First-principles data

| compound | space group | case | method | energy of formation [eV] |
|---|---|---|---|---|
| ordered Hf<sub>0.25</sub>Ti<sub>0.75</sub>O<sub>2</sub> | P-4m2 | neutral Hf-on-Ti antisite defect (site 1 of 2), 48-atom supercell, elemental reference states | PET-OMat-S (machine-learned potential) | -1.4 |